α-Ga₂O₃ (R-3c) with Si at 6.25% of the Ga positions and a dopant density of 2.6 × 10²¹ /cm³, regularly spaced neutral dopants, constrained to the pristine r2SCAN cell, no SO coupling; TASK on r²SCAN geometries (remark: not checked against measurements); free electrons per dopant: 1
InN (P63mc) with S on 6.25% of the N sites (2.0×10²¹ cm⁻³), periodic array of neutral dopants, at the undoped r2SCAN lattice, no spin-orbit coupling; HSE06 on r²SCAN geometries (remark: not checked against measurements); free electrons per dopant: 1; computed intrinsic band gap of the host material: 0.668 eV
BP (F-43m) with 3.12% of the P atoms replaced by S (1.3×10²¹ cm⁻³), regularly spaced neutral dopants, constrained to the pristine r2SCAN cell, no SO coupling; DFT (r2SCAN) (remark: not checked against measurements); free electrons per dopant: 1
ZnO (space group P63mc) doped with 1.2×10²¹ cm⁻³ As (2.78% of the Zn sublattice), q = 0 dopants in a periodic supercell, undoped-host r2SCAN lattice parameters, site symmetry Cs, scalar-relativistic; LAK on r²SCAN geometries (remark: not checked against measurements; another form is close in energy, and other methods may prefer it; one dopant per cell can't show mixed charge states); free electrons per dopant: 1
wurtzite CdS (P6₃mc) in which Al replaces 6.25% of the Cd atoms, a dopant density of 1.2×10²¹ cm⁻³, non-SOC calculation, ordered array of charge-neutral dopants, undoped r2SCAN+rVV10 cell parameters; LAK on r²SCAN geometries (remark: not checked against measurements); free electrons per dopant: 1
Si3Ge (P-4m2) with As on 1.04% of the Si sites (3.8×10²⁰ cm⁻³), ordered alloy, periodic array of neutral dopants, site beside 2 Si and 2 Ge, at the undoped r2SCAN lattice, site symmetry mm2, no spin-orbit coupling; HSE06 on r²SCAN geometries (remark: not checked against measurements; another form is close in energy, and other methods may prefer it); free electrons per dopant: 1
2H-phase MoSe₂ (P63/mmc) with 4.17% Re-for-Mo substitution (dopant concentration 6.7×10²⁰ cm⁻³), ordered uncharged dopants in a bulk layered crystal, r2SCAN+rVV10-optimized lattice of the undoped material, spin-orbit effects ignored; LAK on r²SCAN+rVV10 geometries (remark: not checked against measurements); free electrons per dopant: 1
MgZnO2 (Pmc21) with Sb on 6.25% of the Mg sites (1.3×10²¹ cm⁻³), ordered alloy, periodic array of neutral dopants, at the undoped r2SCAN lattice, site symmetry m, no spin-orbit coupling; HSE06 on r²SCAN geometries (remark: not checked against measurements; another form is close in energy, and other methods may prefer it; one dopant per cell can't show mixed charge states); free electrons per dopant: 1